DFT results

Formula & Functional & Remark & Result \\
\hline
dissociation of adsorbed MoOI into adsorbed MoO and I on Mo/Si-terminated tetragonal MoSi$_{2}$(110) & rev-vdW-DF2 & the saddle has no imaginary mode on a rigid slab & TS Mo···I distance (bond cleavage) 4.89 Å; q$_{ads}$(TS), net Bader charge -0.84 e; ZPE correction to the forward barrier -0.01 eV \\
surface reaction Mo(NH)I$_{2}$(ads) → Mo(NH)I(ads) + I(ads) on the Mo/N-terminated (001) plane of β-Mo$_{2}$N & rev-vdW-DF2 & the program warned about an electronic state & TS Mo···I distance (bond cleavage) 3.07 Å; imaginary frequency of the transition state (magnitude, rigid slab) 14 cm^-1; q$_{ads}$(TS), net Bader charge -0.97 e; ZPE correction to the forward barrier -0.01 eV \\
the reaction MoI4* → MoI3* + I* on Si-terminated Mo3Si(110) & rev-vdW-DF2 & it probably has a faster way to split & TS Mo···I distance (bond cleavage) 3.29 Å; imaginary frequency of the transition state (magnitude, rigid slab) 23 cm^-1; q$_{ads}$(TS), net Bader charge -0.75 e; ZPE correction to the forward barrier -0.01 eV \\
bond scission of adsorbed MoOI$_{2}$ that gives MoOI* and I* on molybdenum (110) & rev-vdW-DF2 & - & TS Mo···I distance (bond cleavage) 3.69 Å; imaginary frequency of the transition state (magnitude, rigid slab) 34 cm^-1; q$_{ads}$(TS), net Bader charge -1.56 e; ZPE correction to the forward barrier 0.00 eV \\